Simulation summary

Task: estimate the RPBE-D3//r²SCAN+rVV10 result for AsH3 adsorbed on the α-quartz SiO2 (0001) surface (9.7 geminal silanols nm⁻²) (coverage 0.70 per nm², intact) (remark: the same calculation in r2SCAN+rVV10 missed its lab check).
Answer: binding energy to the surface (negative if bound) -0.20 eV